Simulation summary

We ran r2SCANh on Ga16Al15Si2As31 [R3m, No. 160] and found that its calculated band gap Eg is 0.8 eV.
We ran r2SCAN+rVV10 on Rb4Si5O12 [P-4, No. 81] and found that its calculated band gap Eg is 4.9 eV.
We ran DFT-HSE06 on ordered K0.5Na0.5CaGd2AlTiO8 [Cmm2, No. 35] and found that its calculated band gap Eg is 3.8 eV.
When CdAl4P4Se [R3m, No. 160] is calculated with DFT-r2SCAN, the calculated band gap Eg is 1.9 eV.